SnCd2Cu2Ag2GeSe8 (C2) by DFT (PBEsol) -> energy of mixing from AgCuCdGeSe4 and AgCuCdSnSe4 in the I-4 structure 2.714 meV/atom